Au₁₂Ge (Im-3) by r²SCAN => 450 nm reflectance 59 %, 550 nm reflectance 64 %, 633 nm reflectance 66 %, 650 nm reflectance 67 %
Zr5Zn4Al (P4/mmm) by r²SCAN => bare plasma frequency ω_pl 2.68 eV, root-mean-square Fermi velocity 3.43 ×10⁵ m/s, ρ_0λ product 24.6 ×10⁻¹⁶ Ω m², minimum plasma frequency 1.85 eV, Drude plasma energy (maximum over directions) 3.01 eV, figure of merit ρλ along the optimal transport axis 19.7 ×10⁻¹⁶ Ω m²
FeRu₂(CO)₆Cl₆·2H₂O (P2₁/c) by r2SCAN+U+rVV10 => energy above the convex hull 34 meV per atom, crystal density 2.48 g/cc
PtSrP₂O₇ (Imma) by r²SCAN => elastic stiffness constant C11 79.6 GPa, elastic stiffness constant C12 50.7 GPa, elastic stiffness constant C13 41.8 GPa, elastic stiffness constant C22 126 GPa, elastic stiffness constant C23 60.3 GPa, elastic stiffness constant C33 178 GPa
12H-Ru₂Cr₂Ba₆Na₂O₁₇ by r²SCAN => bulk elastic modulus 80 GPa
Fe₂La₂Si₂C (C2/m) by r²SCAN => resistivity–mean free path product along the worst axis 152 ×10⁻¹⁶ Ω m²
MoW₂V (Fm-3m) by r²SCAN => Fermi-level DOS projected onto V 3d orbitals (per eV per V atom) 0.47, Fermi-level DOS projected onto W 5d orbitals (per eV per W atom) 0.28, Fermi-level DOS projected onto Mo 4d orbitals (per eV per Mo atom) 0.29
Mg₂Y₃La₂ (Cmmm) by r²SCAN => Fermi-level DOS projected onto La 5d orbitals (per eV per La atom) 1.24, Fermi-level DOS projected onto La 4f orbitals (per eV per La atom) 0.11, Fermi-level DOS projected onto Y 4d orbitals (per eV per Y atom) 0.87
Mn4FeCo3 (Immm) by r²SCAN => relative change in magnetic moment per unit volumetric strain, (dM/M)/(dV/V) 0.59, bulk modulus (K) 150 GPa
InZrPt₂ (Fm-3m) by r²SCAN (remark: metallic, and in good metals electrons carry most of the heat) => B/G ratio 7.55, speed of sound (longitudinal) 3.87 km s⁻¹, v_t 1.30 km s⁻¹, average sound speed v_avg 1.48 km s⁻¹, θ_Debye 168 K, κ_L,min 0.52 W/(m K)
Sc₂La (P-3m1) by r²SCAN => cell volume per atom 29 Å³/atom
VAg₈S₆ (Pmn2₁) by r²SCAN => on-site magnetic moment m_V 1.03 μB
double perovskite FeSr₂SbO₆ (P2₁/c) by r2SCAN+U => maximum spin moment within an atomic sphere 4.01 μB, ΔE (lowest non-altermagnetic order minus lowest altermagnetic order) -0.5 meV per magnetic atom
Al₆ZnAg (Amm2) by r²SCAN => cell volume per atom 16 Å³/atom
Cu₂Ni₇La₃ (R-3m) by r²SCAN => bare plasma frequency ω_pl 2.82 eV, root-mean-square Fermi velocity 2.78 ×10⁵ m/s, ρ_0λ product 18.5 ×10⁻¹⁶ Ω m², minimum plasma frequency 2.41 eV, Drude plasma energy (maximum over directions) 3.51 eV, figure of merit ρλ along the optimal transport axis 13.2 ×10⁻¹⁶ Ω m²
MnHf₂ (Fd-3m) by r²SCAN => bulk elastic modulus 99 GPa